Task: estimate the DFT (PBEsol) result for a (110) slab of ZrPd5In4 intermetallic (P4/mmm) (9.4 Å film).
Answer: E_surf 1.0 J/m2

Task: estimate the DFT-LDA result for Pb3O4 (Pbam).
Answer: calculated largest energy gap near the Fermi level 1.136 eV and calculated gap between the highest occupied and lowest unoccupied levels 1.136 eV
Experiment gives Pb3O4 (P42/mbc) a band gap of 2.1 eV (diffuse reflectance spectroscopy).

Q: What does hybrid DFT (HSE06) give for a neutral vacancy on the Mo sublattice in Mo2Al intermetallic (P-3m1) (27-atom cell)?
A: The near-Fermi-level density of states (DOS, window half-width ≈ 0.4 eV) is 0.404 states/eV per atom.

Task: estimate the DFT (PBEsol) result for the (100) surface of CdVO3 (Pnma) (14.3 Å film).
Answer: magnetic moment 0.2 μ_B/atom

Q: What does AM05 give for neutral antisite Bi on the Sr sublattice in LiSrBi intermetallic (Pnma) (24-atom cell, from the pure elements)?
A: The formation energy is 2.6 eV.

Task: estimate the SCAN+rVV10 result for a substitutional As impurity at the O site in cubic perovskite SrTiO3 (1 in 24).
Answer: net spin magnetisation per cell 1 μ_B and largest on-site spin moment 0.354 μ_B

Q: What does DFT (r2SCAN) give for a substitutional Pb impurity at the Y site in YScCu2O2Se2 (P4mm) (1 in 4)?
A: The energy of substitution is 5.9 eV.

Task: estimate the N12-SX result for a (100) slab of cesium lithium cadmium telluride (CsLiCdTe2) (I-4m2) (11.5 Å film).
Answer: VBM depth below vacuum 4.7 eV